crystal & case & functional & remark & result \\
\hline
H-passivated Si(001)-(2×1) with −1.5% biaxial in-plane strain & reaction SiH4(g) + H* → SiH3* + H2(g) (exchange with a surface group; the molecule's Si atom gives one of its own H atoms to the leaving group, and takes the surface's) at a surface Si atom, lateral cell area of 2.29 nm² & HSE06-D3(BJ)//r2SCAN+rVV10 & not checked against measurements & adsorption energy before reaction, E(adsorbed) − E(separated) -0.28 eV; net reaction energy including product desorption, from separated reactants to separated products -0.28 eV; reaction energy to the adsorbed product state, referenced to the separated reactants, before desorption -0.33 eV; desorption energy of the gas-phase product 0.05 eV \\
α-cristobalite SiO2(101) surface with 4.9 single silanol groups/nm² & reaction O-H* + InCl3 → O-InCl2* + HCl (first ligand exchange), lateral cell size 1.63 nm² & rev-vdW-DF2//r2SCAN+rVV10 & not checked against measurements & E(pre-reaction complex) − E(surface) − E(gas-phase reactant) -1.15 eV; reaction energy after byproduct desorption, relative to the separated reactants -0.12 eV; ΔE_rxn (separated reactants → separated products, best site found) -0.25 eV; ΔE_rxn from separated reactants to products still adsorbed on the surface -0.56 eV; E_des of the gas-phase product 0.44 eV \\